r2SCAN+rVV10 with HSE06 band edges run on Pnna BiTaO4(010) on P63mc ZnO(11-20) finished: E_v(film) - E_v(substrate) = -0.740 eV, E_c(film) - E_c(substrate) = 0.952 eV